DFT results

amorphous Ga-Zn-O with Ga:Zn = 5:1, Ga atom (neighbours O at 1.84, 1.84 and 1.87 Å; H at 1.60 Å; nearest metal Zn at 2.97 Å; 1.6 Å from the defect) at an O vacancy holding one H (charge +1; as H on metal; the missing O was bonded to 3 Ga; nearest metals Ga at 1.9 Å, Ga at 2.0 Å, Ga at 2.3 Å, Ga at 3.4 Å and Ga at 3.4 Å)
functional: LAK on r²SCAN geometries
remark: such values missed their lab check; a learned potential made the glass
C_Q(⁷¹Ga): 22.3 MHz
quadrupolar asymmetry parameter ηQ: 0.57

amorphous In-Ga-O with In:Ga = 1:5, Ga atom (bonded to 4 O and 1 H; to 4 O without the defect; 1.82 Å from the defect) at an O vacancy with two H 3.9 and 4.1 Å away (charge 0; as two H on metals; the missing O was bonded to 3 Ga; the metals nearest to the vacant site are Ga at 2.1 Å, Ga at 2.1 Å, Ga at 2.8 Å, Ga at 2.9 Å and Ga at 2.9 Å)
functional: HSE06 on r²SCAN geometries
remark: such values missed their lab check; a learned potential made the glass; includes a lasting rearrangement of the glass
C_Q(⁷¹Ga): -21.8 MHz

amorphous oxide with a metal composition of In:Ga:Zn = 1:4:1, Ga atom (bonded to 4 O; 2.48 Å from the defect) at interstitial H (charge -1; as a hydroxyl; nearest metals Ga at 2.3 Å, Ga at 2.5 Å, Ga at 2.5 Å, Ga at 2.9 Å and In at 3.3 Å)
functional: DFT-r2SCAN
remark: such values missed their lab check; a learned potential made the glass; metals trap two of the electrons, and in HSE06 such forms are almost never as stable as charge +1; includes a lasting rearrangement of the glass
C_Q(⁷¹Ga): -11.4 MHz
quadrupolar asymmetry parameter ηQ: 0.52

amorphous Ga2O3, Ga atom (bonded to 4 O; to 5 O without the defect; 3.45 Å from the defect) at interstitial H (charge -1; as a hydroxyl; nearest metals Ga at 2.4 Å, Ga at 2.5 Å, Ga at 2.8 Å, Ga at 3.0 Å and Ga at 3.0 Å)
functional: LAK on r²SCAN geometries
remark: such values missed their lab check; a learned potential made the glass; metals trap two of the electrons; includes a lasting rearrangement of the glass
C_Q(⁷¹Ga): 21.9 MHz